Calculated properties

Within r2SCAN, Al2MnSSe3 (space group P1) is found to have an avg. on-site spring constant k of Mn of 101 N/m, an avg. on-site spring constant k of Al of 179 N/m, an avg. on-site spring constant k of Se of 134 N/m and an avg. on-site spring constant k of S of 144 N/m.

Within r²SCAN+rVV10, La2PdS3 (space group C2/c) is found to have a vibrational contribution to the free energy at 50 K of 30 meV/atom, a vibrational contribution to the free energy at 100 K of 25 meV/atom, a vibrational contribution to the free energy at 200 K of 4 meV/atom, a vibrational contribution to the free energy at 298 K of -28 meV/atom, a vibrational contribution to the free energy at 600 K of -170 meV/atom and a vibrational contribution to the free energy at 1000 K of -416 meV/atom.

half-Heusler BiPdSc was studied in r2SCAN, where its avg. on-site spring constant k of Sc equals 97 N/m, its avg. on-site spring constant k of Pd equals 112 N/m and its avg. on-site spring constant k of Bi equals 140 N/m.

Within r²SCAN and r²SCAN+rVV10, thallium(I) triiodide (space group Pnma) is found to have a static k value of 21.

gadolinium pyrosilicate (space group Pnma) was studied in r2SCAN, where its root mean square displacement (RMSD) of O along the crystallographic a axis at 298 K equals 0.088 Å, its rms displacement of O along the b axis at 298 K equals 0.086 Å and its r.m.s. amplitude of thermal vibration of O along the c-axis at T = 298 K equals 0.087 Å.

Negative charge carriers (e⁻) in Al3GaO6 (space group R-3) was studied in r²SCAN + spin-orbit coupling, where its absolute Seebeck coefficient S(T = 300 K) at doping level N = 1e+18 cm⁻³ equals -373 μV/K, its absolute Seebeck coefficient S(T = 300 K) at doping level N = 1e+19 cm⁻³ equals -185 μV/K and its absolute Seebeck coefficient S(T = 300 K) at doping level N = 1e+20 cm⁻³ equals -55 μV/K.

Within HSE06 + spin-orbit coupling, holes in Li8TaNb7O24 (space group R3) is found to have a maximum S²σ/τ at 300 K of 12 ×10¹⁰ W/(m K² s), a maximum S²σ/τ at 600 K of 21 ×10¹⁰ W/(m K² s) and a maximum S²σ/τ at 900 K of 26 ×10¹⁰ W/(m K² s).

CrS8W3 (space group P-6m2) was studied in r²SCAN+rVV10, where its minimum Cr–S interatomic distance equals 2.33 Å and its minimum W–S interatomic distance equals 2.40 Å.

Within r²SCAN + spin-orbit coupling, negative charge carriers (e⁻) in BiCl2CuS (space group Cmcm) (remark: The undoped crystal's own electrons and holes change the coefficient by 10 μV/K or more up to 10¹⁹ per cm³ at 600 K and up to 10²⁰ at 900 K, and the second set's often at heavier doping and lower temperature too. Those values hang on the gap, and on giving electrons and holes the same relaxation time. r2SCAN usually makes a gap too narrow. HSE06 gives these bands a gap of 1.26 eV) is found to have an absolute Seebeck coefficient S(T = 600 K) at doping level N = 1e+18 cm⁻³ of -241 μV/K, an absolute Seebeck coefficient S(T = 600 K) at doping level N = 1e+19 cm⁻³ of -372 μV/K, an absolute Seebeck coefficient S(T = 600 K) at doping level N = 1e+20 cm⁻³ of -232 μV/K and an absolute Seebeck coefficient S(T = 600 K) at doping level N = 1e+21 cm⁻³ of -70 μV/K.

Ca2MgO6Te (space group P2_1/c) was studied in r2SCAN, where its distance to the convex hull equals 0.0 meV/atom, its atomisation energy per atom equals 5.07 eV atom⁻¹, its density equals 4.67 g/cc and its formation energy with SOC equals -2.543 eV atom⁻¹.

Within r2SCAN, Li4Ca3Si2N6 (space group C2/m) (at 300 K) is found to have a lattice thermal conductivity of 4.3 W/m-K, a monoisotopic lattice thermal conductivity of 4.4 W/m-K, a lattice thermal conductivity at a crystallite size of 100 nm of 3.5 W/m-K, a lattice contribution to the thermal diffusivity of 1.7 mm²/s, a ρc_v of 2.60 MJ/(m³ K) and a Cv-weighted anharmonic phonon linewidth as % of frequency of 2.3.

Within r2SCAN, Al3C4Y5 (space group P4/mbm) is found to have a maximum phonon energy of 74 meV.

GaO6Tb3 (space group Cmc2_1) was studied in r2SCAN, where its n (E ∥ a) equals 1.967, its refractive index nb (E ∥ b) equals 1.962 and its refractive index for polarisation parallel to the c-axis equals 1.999.

Within r²SCAN+rVV10, BaGa2SiSe6 (space group P1) is found to have a Ba phonon band center of 55 cm-1, a Ga phonon band center of 181 cm-1, a Si phonon band center of 374 cm-1 and a Se phonon band center of 145 cm-1.

Electrons in RbBa4Sb3O (space group I4/mcm) was studied in r²SCAN + spin-orbit coupling (remark: The undoped crystal's own electrons and holes change the coefficient by 10 μV/K or more up to 10¹⁸ per cm³ at 900 K, and the second set's often at heavier doping and lower temperature too. Those values hang on the gap, and on giving electrons and holes the same relaxation time. r2SCAN usually makes a gap too narrow. HSE06 gives these bands a gap of 1.51 eV), where its maximum S²σ/τ at 300 K equals 41 ×10¹⁰ W/(m K² s), its maximum S²σ/τ at 600 K equals 53 ×10¹⁰ W/(m K² s) and its maximum S²σ/τ at 900 K equals 58 ×10¹⁰ W/(m K² s).

Within r²SCAN+rVV10, P2Se (space group P2_1/m) (at 600 K) is found to have a cutoff frequency for 50% of the phonon heat transport of 63 cm-1 and a cutoff frequency for 90% of the phonon heat transport of 196 cm-1.

Negative charge carriers (e⁻) in Au3P11 (space group Cm) was studied in HSE06 + spin-orbit coupling, where its maximum S²σ/τ at 300 K equals 13 ×10¹⁰ W/(m K² s), its maximum S²σ/τ at 600 K equals 30 ×10¹⁰ W/(m K² s) and its maximum S²σ/τ at 900 K equals 41 ×10¹⁰ W/(m K² s).

Within r²SCAN+rVV10, Y2Se3 (space group Fddd) (at 300 K) is found to have a median heat-carrier MFP of 56 nm, a median speed of heat-carrying phonons of 2.1 km s⁻¹ and a median τph (heat carriers) of 23 ps.

FeGeO6Sb (space group P4_2nm) was studied in r²SCAN+U and HSE06, where its C11 equals 289 GPa, its C12 equals 181 GPa, its C13 equals 156 GPa, its C33 equals 484 GPa, its C44 equals 121 GPa and its C66 equals 220 GPa.

Electrons in Ca2ScSbO6 (space group P21/c) was studied in HSE06 + spin-orbit coupling, where its maximum S²σ/τ at 300 K equals 8.9 ×10¹⁰ W/(m K² s), its maximum S²σ/τ at 600 K equals 28 ×10¹⁰ W/(m K² s) and its maximum S²σ/τ at 900 K equals 50 ×10¹⁰ W/(m K² s).

Within r²SCAN + spin-orbit coupling, electrons in CsAu3S2 (space group P-3m1) is found to have an absolute Seebeck coefficient S(T = 900 K) at doping level N = 1e+18 cm⁻³ of -665 μV/K, an absolute Seebeck coefficient S(T = 900 K) at doping level N = 1e+19 cm⁻³ of -468 μV/K, an absolute Seebeck coefficient S(T = 900 K) at doping level N = 1e+20 cm⁻³ of -282 μV/K and an absolute Seebeck coefficient S(T = 900 K) at doping level N = 1e+21 cm⁻³ of -127 μV/K.

P-type carriers in Al2N2O3SiSr (space group P2_12_12_1) was studied in r²SCAN + spin-orbit coupling (remark: The holes are so heavy that they may hop rather than move in bands, which the calculation assumes), where its absolute Seebeck coefficient S(T = 600 K) at doping level N = 1e+18 cm⁻³ equals 772 μV/K, its absolute Seebeck coefficient S(T = 600 K) at doping level N = 1e+19 cm⁻³ equals 573 μV/K, its absolute Seebeck coefficient S(T = 600 K) at doping level N = 1e+20 cm⁻³ equals 375 μV/K and its absolute Seebeck coefficient S(T = 600 K) at doping level N = 1e+21 cm⁻³ equals 178 μV/K.

Within HSE06 + spin-orbit coupling, p-type carriers in C6H8Cl2N2O2Zn (space group Pc) (remark: The holes are so heavy that they may hop rather than move in bands, which the calculation assumes) is found to have a maximum S²σ/τ at 300 K of 8.8 ×10¹⁰ W/(m K² s), a maximum S²σ/τ at 600 K of 8.2 ×10¹⁰ W/(m K² s) and a maximum S²σ/τ at 900 K of 6.5 ×10¹⁰ W/(m K² s).

Within r2SCAN, CaZnOSe (space group P63mc) (remark: signs depend on the cell's orientation) is found to have an electro-optical coefficient r33 of 2.91 pm/V, an electro-optical coefficient r51 of 0.97 pm/V and an electro-optical coefficient r13 of 0.86 pm/V.